First-principles data

Crystal, Symmetry, System, Theory, Remark, Result, expt.
WSSe, P-3m1, "two-dimensional (2D) nanosheet, 2-layer stack", PBE, -, valence band maximum below the vacuum level 5.45 eV, -
TiVO3, R3c, "neutral interstitial O, supercell size: 40 atoms", LDA, doubtful, total spin magnetic moment of the cell 0.120 μB; largest single-site spin moment (m_max) 1.098 μB, -
monoclinic sodium hydroxide, -, "neutral vacant O site, supercell size: 24 atoms", PBEsol, -, theoretical width of the largest electronic gap close to EF 3.423 eV; theoretical electronic gap between occupied and empty levels 3.423 eV, -
In3GaAs2Sb2, Cm, "(010) surface, 4.4 Å film", HSE06, -, CBM depth below vacuum 3.48 eV, -
Pb4S3Se, R-3m, "Pb-site Au (next to 6 S), 25% Au substitution", r²SCAN, -, theoretical width of the largest electronic gap close to EF 0.573 eV; theoretical electronic gap between occupied and empty levels 0.000 eV, -
Ta2AsP, P-6m2, "(11-20) surface, 6.7 Å film", PBE, -, E_vac − EF 4.43 eV, -
(11-20) PbHCl surface, P63/mmc, slab thickness = 5.9 Å, r²SCAN, -, CBM depth below vacuum 3.34 eV, -
(010) distrontium cuprate surface, Immm, slab thickness = 3.9 Å, PBEsol, -, mean distance to the closest neighbouring atom 2.059 Å; vertical distance between the film's topmost and bottommost nuclei 2.737 Å; shortest interatomic contact 1.861 Å, -
NiFe, P4/nmm, -, PBE, -, unit cell dimension a 2.494 Å; unit cell dimension c 7.302 Å; ρ 8.374 g/cm3; mean distance to the closest neighbouring atom 2.494 Å; shortest interatomic contact 2.494 Å, "NiFe (tetrataenite, P4/mmm): density 8.28 g/cm³"
Pb5SSe4, Immm, -, SevenNet-l3i5 (machine-learned potential), without LO-TO splitting, ω_max(Γ) 174 cm^-1, -
Ti3InO6, R3, -, MACE-MPA-0 (machine-learned potential), -, compression modulus 163 GPa, -
lead tetrafluoride, I4/mmm, "two-dimensional (2D) nanosheet, thickness 1 layer", PBE+D3(BJ), -, CBM depth below vacuum 7.97 eV, -
(001) WNbSi4 surface, I41/amd, slab thickness = 12.0 Å, r²SCAN, -, mean density of states in a window of roughly ±0.2 eV centred on EF 0.355 states/eV per atom, -
Ga5Al3N3Sb4As, P3m1, -, PBE+D2, doubtful: it includes the strain energy of another functional's geometry, heat of formation 0.01 eV per atom, -
(11-20) LaGa2 surface, P6/mmm, slab thickness = 10.7 Å, LDA, -, mean density of states in a window of roughly ±0.2 eV centred on EF 0.896 states/eV per atom, -
CsCl, Cmmm, "neutral Cs vacancy, under -3% of biaxial strain in the (110) plane, 32-atom cell, Cl-rich", r²SCAN+rVV10, doubtful: it includes the strain energy of another functional's geometry, E_form 0.87 eV, -
(100) TaRuN surface, P4/nmm, slab thickness = 4.5 Å, PBE, -, mean distance to the closest neighbouring atom 2.053 Å; vertical distance between the film's topmost and bottommost nuclei 3.138 Å; shortest interatomic contact 1.961 Å, -
(010) SnSi2CGe2 surface, Imm2, slab thickness = 3.8 Å, PBEsol, -, mean density of states in a window of roughly ±0.2 eV centred on EF 0.409 states/eV per atom, -
(010) MgZn2SeTe2 surface, Imm2, slab thickness = 8.6 Å, HSE06@PBE, -, theoretical bandgap 2.34 eV, -
MnCo3Si4, R3, -, PET-OMat-S (machine-learned potential), -, V/N 11.0 Å3/atom, -
Hf3WSi8, Amm2, "Zr substituting for Hf (site 2 of 2), 1 in 12", r²SCAN, "doubtful: the cells may differ in a second way, such as a distortion that only some of them made, so their differences needn't come from the stated change", ΔE_sub -0.52 eV, -
rock-salt titanium monocarbide, Fm-3m, "Ti-site Mo, on 1 of 16 sublattice sites", r²SCAN, -, ΔE_sub 1.43 eV, -
HfTiSSe3, C2/m, -, rev-vdW-DF2, -, mean density of states in a window of roughly ±0.4 eV centred on EF 0.251 states/eV per atom, -
PtPdSi2, Pmn21, -, PET-OMAD-S (machine-learned potential), -, "arithmetic mean of the Voigt and Reuss shear moduli 63.95 GPa; VRH-averaged elastic modulus E 170.8 GPa; Poisson's ratio (Voigt–Reuss–Hill average) 0.335; speed of sound (longitudinal, polycrystalline) 5.053 km/s; vt (polycrystal) 2.517 km/s; Debye characteristic temperature from elastic data 343.2 K", -